Computed values

We ran r2SCAN, for the best-conducting or the mean polarisation on AcSeTe [P4/nmm] and found that its lowest plasmon energy ħω_p (highest-conductivity or averaged polarization) is 2.26 eV.
When rubidium sodium molybdenum oxide (RbNaMo₃O₁₀) [Pnma] is calculated with r²SCAN, the ΔHf is -2.19 eV per atom.
We ran r²SCAN on niobium oxide dibromide (NbOBr₂) [P1̄] (gap: HSE06, wavelength: 589, thickness: 500) and found that its calculated EP at the smallest direct gap is 0.07 eV.
We ran PBE0 on rubidium potassium tantalum oxide (RbKTa₂O₆) [Cm] and found that its ΔHf is -2.71 eV per atom.
When NaErMg₂ intermetallic [Fm3̄m] is calculated with PBEsol, the ΔHf is 0.17 eV per atom.
We ran PBEsol, fully quasi-harmonic on Al2BC [R-3m] and found that its direction-averaged CLTE (PBEsol, full QHA, T = 300 K) is 14.2 ppm/K.
We ran r²SCAN on nickel platinum copper nitride (Ni₂PtCuN) [P4/mmm] and found that its V/N is 10.9 A^3/atom.
We ran PBEsol on Ca₂Pt₂Al intermetallic [Immm] and found that its electron-phonon resistivity at 300 K is 12.9 μΩ cm.
We ran HSE06 on silver selenide (Ag₂Se) [P4/nmm] and found that its net spin moment is 0.00 μB/atom.
When hexagonal InGaO3 [P63/mmc] is calculated with r²SCAN, the calculated bandgap energy is 2.22 eV. In experiments on InGaO3 (β-Ga2O3 type, C2/m), the band gap is 3.3 eV (approximate).
When LuMgPdPt intermetallic [F4̄3m] is calculated with r2SCAN, from the optical spectrum, the intraband plasma frequency is 6.46 eV.
When LaCuGe2 [Cmcm] is calculated with r²SCAN, the rms electron velocity at the Fermi level is 5.81 10⁵ m/s.